DFT results

At the r2SCAN+rVV10 level, CuGaSe₂(110) covered by RbSmS₂(101̄1) shows a work of separation of 0.443 J/m², a shortest distance across of 2.25 Å and an interface dipole of -1.71 eV. At the r2SCAN+rVV10 with HSE06 band edges level, a NbP(001) contact to In₂Si₂O₇(010), fit 3 (remark: this method failed a lab check: a barrier's change between two metals on one substrate) shows an electron barrier of 0.716 eV and a hole barrier of 4.06 eV. At the r2SCAN+rVV10 with HSE06 band edges level, KPrS₂(101̄4) with a ferroelectric orthorhombic ZrO₂(110) overlayer (remark: 4f levels left out) shows a valence offset (film less substrate) of -1.96 eV and a conduction offset (film less substrate) of 0.470 eV. According to r2SCAN+rVV10, ferroelectric orthorhombic ZrO₂(100) covered by AlB2-type YSi₂(101̄1) (remark: this method failed a lab check: work of separation) has a work of separation of 1.23 J/m².